When Hf2Zr3CN4 (R-3m) (+1% biaxial strain in the (0001) plane, other dimensions held) is calculated with r2SCAN, the mean distance to the nearest neighbour is 2.300 Å, the shortest distance from N to its first shell of neighbours is 2.295 Å and the longest distance from N to its first shell of neighbours is 2.321 Å.
When spinel Ga₂ZnO₄ (Fd3̄m, #227) (+3.6% axial strain along [111] at fixed cross-section) is calculated with PBEsol, the mean distance to the nearest neighbour is 2.001 Å, the shortest distance from Zn to its first shell of neighbours is 1.995 Å and the longest distance from Zn to its first shell of neighbours is 2.030 Å.
When orthorhombic SnGeO₄ (Pmn2₁, #31) ([001]–[100] shear strain: +3.38%) is calculated with PBE, the mean distance to the nearest neighbour is 1.956 Å, the shortest distance from Sn to its first shell of neighbours is 2.035 Å and the longest distance from Sn to its first shell of neighbours is 2.108 Å.
When rhombohedral AlGa₄P₅ (R3m, #160) ([112̄0]–[11̄00] shear strain: +6.75%) is calculated with r2SCAN, the mean distance to the nearest neighbour is 2.335 Å, the shortest distance from Al to its first shell of neighbours is 2.337 Å and the longest distance from Al to its first shell of neighbours is 2.388 Å.
We ran PBE on monoclinic Al₂GaP₃ (Cc, #9) (+3.6% equibiaxial strain in (010), other strain components zero) and found that its mean distance to the nearest neighbour is 2.423 Å, its shortest distance from Ga to its first shell of neighbours is 2.430 Å and its longest distance from Ga to its first shell of neighbours is 2.467 Å.
We ran PBEsol on trigonal MoW₂TaN₄ (P3m1, #156) (+2.4% equibiaxial strain in (0001), other strain components zero) and found that its mean distance to the nearest neighbour is 1.996 Å, its shortest distance from W to its first shell of neighbours is 1.975 Å and its longest distance from W to its first shell of neighbours is 2.110 Å.
When orthorhombic AlBa₃As₃ (Cmce, #64) (+4.5% equibiaxial strain in (001), other strain components zero) is calculated with PBEsol, the mean distance to the nearest neighbour is 2.899 Å, the shortest distance from Al to its first shell of neighbours is 2.541 Å and the longest distance from Al to its first shell of neighbours is 2.561 Å.
We ran r2SCAN on CsPb4As3 (P4/mmm) (on the lattice of CsHg4As3) and found that its mean distance to the nearest neighbour is 2.961 Å and its mean distance from the Pb site to its 9 nearest neighbours is 3.263 Å.
We ran PBEsol on rhombohedral NiO (R3̄m, #166) ([11̄00]–[0001] shear strain: +3.6%) and found that its mean distance to the nearest neighbour is 2.043 Å, its shortest distance from O to its first shell of neighbours is 2.043 Å and its longest distance from O to its first shell of neighbours is 2.095 Å.
We ran PBEsol on fluorite CeO₂ (+1.5% equibiaxial strain in (111), other strain components zero) and found that its mean distance to the nearest neighbour is 2.339 Å, its shortest distance from O to its first shell of neighbours is 2.339 Å and its longest distance from O to its first shell of neighbours is 2.368 Å.
We ran PBEsol on monoclinic Ta₂HfPbSe₈ (Cm, #8) (at the lattice parameters of PbTiTa₂Se₈) and found that its mean distance to the nearest neighbour is 2.496 Å and its mean distance from the Hf site to its 5 nearest neighbours is 2.540 Å.
We ran LDA on orthorhombic Hf₂SrBaO₆ (Amm2, #38) (+2% equibiaxial strain in (001), other strain components zero) and found that its mean distance to the nearest neighbour is 2.232 Å, its shortest distance from Sr to its first shell of neighbours is 2.879 Å and its longest distance from Sr to its first shell of neighbours is 2.950 Å.
We ran PBE on rhombohedral AlAuTe₂ (R3̄m, #166) (at the lattice parameters of AgAlTe₂) and found that its mean distance to the nearest neighbour is 2.906 Å and its mean distance from the Au site to its 6 nearest neighbours is 2.972 Å.
When monoclinic V₂TiHfSi₄ (Pm, #6) ([100]–[010] shear strain: +4.5%) is calculated with PBEsol, the mean distance to the nearest neighbour is 2.431 Å, the shortest distance from Ti to its first shell of neighbours is 2.548 Å and the longest distance from Ti to its first shell of neighbours is 2.801 Å.
We ran r2SCAN on monoclinic VTi₃HfN₅ (Cm, #8) (+2% equibiaxial strain in (100), other strain components zero) and found that its mean distance to the nearest neighbour is 2.087 Å, its shortest distance from Hf to its first shell of neighbours is 2.141 Å and its longest distance from Hf to its first shell of neighbours is 2.236 Å.
When rhombohedral SnGeTe₂ (R3m, #160) (+2% equibiaxial strain in (0001), other strain components zero) is calculated with PBEsol, the mean distance to the nearest neighbour is 2.974 Å, the shortest distance from Te to its first shell of neighbours is 2.908 Å and the longest distance from Te to its first shell of neighbours is 3.313 Å.